First-principles data

1. Rb2Al2BiAsH2 (space group Pm), 1 + 1 superlattice: HSE06 calculated bandgap energy 1.53 eV